Co2NiSi6 (space group Fmmm) by PBE -> D(E) averaged from about 0.4 eV below to about 0.4 eV above EF 0.262 states/eV per atom
AuInSn (space group Amm2), +1% uniaxial strain along [001] by LDA -> D(E) averaged from about 0.4 eV below to about 0.4 eV above EF 0.392 states/eV per atom
Ti3Al3C5 (space group P63/mmc), on the lattice of Hf3Al3C5 by r2SCAN+SOC -> D(E) averaged from about 0.4 eV below to about 0.4 eV above EF 0.143 states/eV per atom
CuSe (space group Cmcm), +1.6% biaxial strain in the (001) plane by PBEsol -> D(E) averaged from about 0.4 eV below to about 0.4 eV above EF 0.391 states/eV per atom, E_strain 5.113 meV atom⁻¹
W2NbCrN4 (space group P3m1), +1% biaxial strain in the (0001) plane by PBEsol -> D(E) averaged from about 0.4 eV below to about 0.4 eV above EF 0.490 states/eV per atom, E_strain 4.505 meV atom⁻¹, mean in-plane stress σ∥ (positive = tensile) 7.238 GPa
CrMnZnAl9 (space group P-6m2) by PBE -> D(E) averaged from about 0.4 eV below to about 0.4 eV above EF 0.516 states/eV per atom, near-EF spin polarization -29.47 %, largest local spin magnetic moment μ_spin 1.587 μB
Ta8C5 (space group R-3m) by PBE -> D(E) averaged from about 0.4 eV below to about 0.4 eV above EF 0.428 states/eV per atom
RuGe2 (space group Cmce), +1% biaxial strain in the (001) plane by PBEsol -> D(E) averaged from about 0.4 eV below to about 0.4 eV above EF 0.587 states/eV per atom, E_strain 1.444 meV atom⁻¹, mean in-plane stress σ∥ (positive = tensile) 1.380 GPa
CaTi4O8 (space group R-3m) by PBEsol -> D(E) averaged from about 0.4 eV below to about 0.4 eV above EF 0.475 states/eV per atom
Ta2MoReS8 (space group Cm), +2.4% biaxial strain in the (100) plane by LDA (remark: doubtful) -> D(E) averaged from about 0.4 eV below to about 0.4 eV above EF 0.236 states/eV per atom
Zn6Sb3BrCl2 (space group P31m) by rVV10 -> D(E) averaged from about 0.4 eV below to about 0.4 eV above EF 0.176 states/eV per atom
SnPt2Sb2Te6 (space group R3m) by rev-vdW-DF2 -> D(E) averaged from about 0.4 eV below to about 0.4 eV above EF 0.476 states/eV per atom